Computed values

Task: estimate the r2SCAN molecular dynamics result for the recoil ejection of CuF from the surface of initially bare Cu(111), then modified (added F: 4.6 per nm²) (kick along the outward normal to the group CuF as a whole with ligands that it shared with its neighbours, which has 9 Cu-Cu and 2 F-Cu bonds to the surface and whose Cu lies 1.45 Å below the highest atom, 0.66 nm² cell at 0 K, one trajectory after a recoil of 5.387 eV) (remark: may be off, as the trajectory didn't conserve energy well).
Answer: Δz(CuF, t = 15.4 fs) 0.530 Å, Δz(CuF, t = 30.9 fs) 1.02 Å, Δz(CuF, t = 50.48 fs) 1.58 Å, Δz(CuF, t = 70.04 fs) 2.06 Å, Δz(CuF, t = 92.92 fs) 2.52 Å and Δz(CuF, t = 122.34 fs) 3.03 Å